1. C11H16N4O (P-1): r2SCAN+rVV10 shifted to the HSE06 gap RI at 589 nm (31° from the c axis) 1.56, refractive index at 589 nm in a direction 13° from the a axis 1.81, refractive index at 589 nm in a direction 43° from the b axis 1.94
2. BaAlCr2O8 (P1): r2SCAN+U shifted to the HSE06 gap RI at 589 nm (30° from the c axis) 0.61, refractive index at 589 nm in a direction 36° from the a axis 1.60, refractive index at 589 nm in a direction 54° from the b axis 2.08
3. Ba2NiF6 (P-3m1): r2SCAN+U shifted to the HSE06 gap ordinary refractive index at 589 nm 1.61, real part of the refractive index for E ∥ c at 589 nm 1.60
4. K5AgO2S (P4/mmm): r2SCAN+rVV10 shifted to the HSE06 gap ordinary refractive index at 589 nm 1.77, real part of the refractive index for E ∥ c at 589 nm 1.86